With HISS + one-dimensional multiphonon theory with HSE06 coupling, we obtain for N_{O} in monoclinic HfO2 (#14) (O site type: 3 × Hf at mean 2.08 Å, spin polarization 0 μB at q = +3 and 1 μB at q = +2, metastable minimum used for q = +2) (remark: one charge is never the lowest (negative U); a lower electronic state was found; the carrier changes its orbital on the way; one vibration describes it poorly; the host also self-traps holes; the repulsion is overstated; such values missed their lab check badly, and real capture can be far faster) a direct multiphonon capture cross-section at 300 K (hole capture at charge +2) of 1.6e-20 cm².
Calculations on Sb_{N} in beta-Si3N4 (at the N site with 3 Si neighbors (average distance 1.74 Å), spin moment 1 μB in the -3 charge state and 0 μB in the -4 charge state) with r2SCAN + one-dimensional multiphonon theory with HSE06 coupling (remark: it has rearranged away from the named sites; one charge is never the lowest (negative U); an unsure charge correction; the repulsion is overstated; such values missed their lab check badly, and real capture can be far faster) yield a direct multiphonon capture cross-section at 300 K (electron capture at charge -3) of 6.5e-22 cm².
With HSE06 + one-dimensional multiphonon theory, we obtain for Tc on Ga's site in InGaZnO4 (P2/m) (with its cations ordered, net spin 1 μB at charge +3 and 2 μB at charge +2) (remark: the repulsion is overstated; such values missed their lab check badly, and real capture can be far faster) a direct multiphonon capture cross-section at 300 K (hole capture at charge +2) of 1.2e-22 cm², a direct multiphonon capture cross-section at 450 K (hole capture at charge +2) of 1.4e-21 cm², a direct multiphonon capture coefficient at 300 K (hole capture at charge +2) of 9.4e-16 cm³/s and an activation energy of the capture cross-section near 300 K (hole capture at charge +2) of 0.17 eV.
With HISS + one-dimensional multiphonon theory with HSE06 coupling, we obtain for the (Au_{Si}–In_{Si}) defect complex in Si (total magnetization (μB): 1 for q = -1, 0 for q = -2) (remark: such values missed their lab check badly, and real capture can be far faster) a direct multiphonon capture cross-section at 300 K (electron capture at charge -1) of 4.7e-17 cm².
With HSE06 + one-dimensional multiphonon theory, we obtain for interstitial W in wurtzite GaN (P63mc) (net spin 1 μB at charge +1 and 0 μB at charge 0) (remark: the same atoms are lower as another defect; other routes probably dominate; such values missed their lab check badly, and real capture can be far faster) a direct multiphonon capture cross-section at 300 K (electron capture at charge +1) of 1.1e-15 cm², a direct multiphonon capture cross-section at 150 K (electron capture at charge +1) of 2.6e-15 cm², a direct multiphonon capture cross-section at 450 K (electron capture at charge +1) of 6.4e-16 cm², a direct multiphonon capture coefficient at 300 K (electron capture at charge +1) of 2.9e-08 cm³/s and an activation energy of the capture cross-section near 300 K (electron capture at charge +1) of -0.03 eV.
With HISS + one-dimensional multiphonon theory with HSE06 coupling, we obtain for Se_{C} in 4H-SiC (C_h site, net magnetic moment 1 μB when the charge is +1 and 0 μB when it is 0) (remark: from an extrapolated curve; near or past the s-wave limit, so it only shows fast capture; such values missed their lab check badly, and real capture can be far faster) a direct multiphonon capture cross-section at 300 K (electron capture at charge +1) of 2.8e-13 cm².